First-principles data

Q: What does DFT (r2SCAN) give for ZrPd3Au2 [Cmmm]?
A: The Au-site Vzz is -10.6 ×10²¹ V/m² and the EFG asymmetry (Au) is 0.01.

Q: What does r²SCAN with HSE06 band edges give for substitutional zirconium on the yttrium site in zircon-type YPO₄?
A: The number of unpaired electrons (q = -1) is 2.

Q: What does HSE06 with spin–orbit coupling give for positive charge carriers (holes) in tetragonal Ba₂HfSe₄ [I4/mmm, no. 139]?
A: The peak τ-scaled power factor σS²/τ at room temperature under the constraint abs(S) ≥ 100 μV K⁻¹ is 18 ×10¹⁰ W/(m K² s).

Q: What does DFT (r2SCAN) give for orthorhombic BaMo₂O₅(SeO₃)₂ [Cmc2₁, no. 36] (T = 300 K)?
A: The percentage share of four-phonon interactions in the scattering of heat-conducting phonons is 13 and the wave-like tunneling share of κL in percent is 38.